Calculated properties

Crystal  Symmetry  Theory  Energy of mixing from AlN and InN in the F-43m structure [meV/atom]
ordered Al0.5In0.5N  P-4m2  optB88-vdW  65.03